First-principles data

At the LDA on r2SCAN+rVV10 geometries level, a slab model of the cubic ZrO2 (100) surface (Fm-3m, free-standing, 2 cation layers) (symmetry-restricted, without adsorbates) (remark: not checked against measurements; keeps its phase only while its symmetry is held) shows an E_surf (mean of both faces) of 3.08 J/m2, an energy difference E − E_m (m: bulk monoclinic P21/c phase) of 2576.6 meV per cation and a size of the vacuum-level shift from one face to the other of 0.00 eV. According to one-shot HSE06 on r2SCAN+rVV10 orbitals and geometries, a free-standing (100) film of 2 cation layers cut from polar orthorhombic (Pca21) HfO2 (polar axis c, with 2 × (O replaced by 2 F) on each face per 25 Å² cell) (remark: not checked against measurements) has an E_surf (mean of both faces, relative to the crystal and free HF and H2O at 0 K) of -1.07 J/m2, a relative energy ΔE with the bulk m-phase (P21/c) and isolated HF and H2O at 0 K as reference states of -775.6 meV per cation and an E_rel of the parent crystal (reference: bulk monoclinic P21/c) of 71.9 meV per cation.